Simulation summary

* excess Mg atom in BPSG with B:P:Si = 3:2:14, q = 0, average of the lowest-energy sites of the cells: DD-PBE0 on r2SCAN geometries (remark: not checked against measurements; the glass is a bond-switching model) solution energy (against a free Mg atom) -3.07 eV
* HfN (space group Fm-3m, cubic), Ir at the Hf position, rich limits from the elemental reference phases or the onset of spontaneous vacancy formation, neglecting secondary compound phases: DFT-r2SCAN (remark: not checked against measurements) solution energy (Hf-rich, Ir from bulk Ir) 4.28 eV, solution energy (N-rich, Ir from bulk Ir) 3.40 eV
* extra W atom in fluorosilicate glass (SiOF) with 7% F, q = +2 e, Fermi level in mid-gap, arithmetic mean over the global-minimum sites of the cells: HSE06 on r2SCAN geometries (remark: not checked against measurements; the glass is a bond-switching model) solution energy (against a free W atom) -1.12 eV
* amorphous MgAl2O4, one Ar atom, at one cell's lowest site, centred 2.45 Å from the nearest atom of the undisturbed glass, closest contact Ar to Al 2.56 Å: r2SCAN+rVV10 (remark: not checked against measurements; a learned potential made the glass) solution energy (from the free gas, negative if bound) 1.79 eV, zero-point correction to the solution energy 0.04 eV
* RhSi (space group Pnma, orthorhombic), Cd at the Rh position, rich limits from the elemental reference phases or the onset of spontaneous vacancy formation, neglecting secondary compound phases: optB86b-vdW on r2SCAN geometries (remark: not checked against measurements) solution energy (Rh-rich, Cd from bulk Cd) 2.67 eV, solution energy (Si-rich, Cd from bulk Cd) 1.10 eV
* NNb2 (space group P-31m, trigonal), Ge at the N position, lowest of the nonequivalent sites, elemental-reference or zero-vacancy-energy bounds for the rich limits, equilibrium with other compounds disregarded: PBEsol on r2SCAN geometries (remark: not checked against measurements) solution energy (Nb-rich, Ge from bulk Ge) 2.45 eV, solution energy (N-rich, Ge from bulk Ge) 5.66 eV
* AlSc (space group Pm-3m, cubic), sulfur trapped by the aluminum vacancy, S coordination: 1 Al + 4 Sc, incl. E_f(V_Al) vs. elemental Al, S source: H2S, H2 released: RPBE on rescaled r2SCAN geometries (remark: not checked against measurements) solution energy (without zero-point energy) -0.08 eV, solution energy (with zero-point energy from r2SCAN) -0.16 eV
* IrSi (space group Pnma), He trapped at a vacancy of Ir, He next to 6 Si and 4 Ir, including the vacancy's formation, He taken from He gas, removed Ir referred to the pure element: r2SCAN+rVV10 on rescaled r2SCAN geometries (remark: not checked against measurements) solution energy (without zero-point energy) 3.45 eV, solution energy (with zero-point energy from r2SCAN) 3.55 eV
* Mo3Si (space group Pm-3n, cubic), Cd at the Si position, rich limits from the elemental reference phases or the onset of spontaneous vacancy formation, neglecting secondary compound phases: optB86b-vdW on r2SCAN geometries (remark: not checked against measurements) solution energy (Mo-rich, Cd from bulk Cd) 1.30 eV, solution energy (Si-rich, Cd from bulk Cd) 2.52 eV
* an extra Ag atom in amorphous ZrSiO4, charge +1, Fermi level at mid-gap, mean over cells' lowest sites: r2SCAN+rVV10 on r2SCAN geometries (remark: not checked against measurements; a learned potential made the glass) solution energy (against bulk Ag) 0.29 eV, solution energy (against a free Ag atom) -2.89 eV
* MoN (space group Pnma, orthorhombic), Fe at the N position: DFT-r2SCAN (remark: not checked against measurements; the perfect host can distort, which makes this less sure) solution energy (against bulk Fe and N2) 5.75 eV
* CoSi2 (space group Fm-3m), interstitial O, most stable site, O next to 2 Si, host Co displaced off the lattice sites, O taken from O2 gas: DFT-r2SCAN (remark: not checked against measurements) solution energy (without zero-point energy) -1.03 eV, solution energy (with zero-point energy) -1.01 eV
* Al3Nb (space group I4/mmm, tetragonal), Pd at the Nb position: optB86b-vdW on r2SCAN geometries (remark: not checked against measurements) solution energy (against bulk Pd and bulk Nb) 0.54 eV
* N3Nb4 (space group I4/mmm, tetragonal), Cd at the N position, most stable of the symmetry-inequivalent sites: PBEsol on r2SCAN geometries (remark: not checked against measurements) solution energy (against bulk Cd and N2) 9.69 eV
* CW2 (space group P-31m, trigonal), Sb at the W position: DFT-r2SCAN (remark: not checked against measurements) solution energy (against bulk Sb and bulk W) 4.54 eV
* AlNTi2 (space group P63/mmc, hexagonal), In at the Ti position: DFT-r2SCAN (remark: not checked against measurements) solution energy (against bulk In and bulk Ti) 3.69 eV